DFT results

1. NaBaBi [P4/nmm]: r²SCAN hole conductivity effective mass (directional harmonic mean) 0.287 m0
2. tetragonal As2 Mg1 [I4122]: DFT-LDA hole conductivity effective mass (directional harmonic mean) 0.239 m0, Hill-averaged shear modulus GH 17.84 GPa, E_Hill 47.15 GPa, elastic stiffness constant C11 50.07 GPa, elastic stiffness constant C12 39.76 GPa
3. hexagonal Cs1 F2 I1 [P63/mmc]: GGA-PBEsol hole conductivity effective mass (directional harmonic mean) 1.916 m0, elastic stiffness constant C11 17.99 GPa, elastic stiffness constant C12 10.20 GPa, elastic stiffness constant C13 10.42 GPa, elastic stiffness constant C33 15.73 GPa
4. monoclinic Al1 Na1 Te2 [C2]: rSCAN hole conductivity effective mass (directional harmonic mean) 1.185 m0
5. CdSb2 [Pna21]: GGA-PBEsol hole conductivity effective mass (directional harmonic mean) 0.364 m0, Hill-averaged shear modulus GH 15.70 GPa, E_Hill 41.46 GPa, Poisson's ratio (Voigt–Reuss–Hill average) 0.320, longitudinal sound velocity vl (polycrystalline) 3.252 km s⁻¹
6. trigonal Cd2 S1 Te3 Zn2 [P3m1]: AM05 (remark: doubtful: the gap is so narrow that the bands may be inverted) hole conductivity effective mass (directional harmonic mean) 0.182 m0
7. orthorhombic Cl1 Cs1 F2 [Pnnm]: DFT-LDA hole conductivity effective mass (directional harmonic mean) 3.311 m0
8. MgCdGe2As4 [I-4]: rMGGAC hole conductivity effective mass (directional harmonic mean) 0.246 m0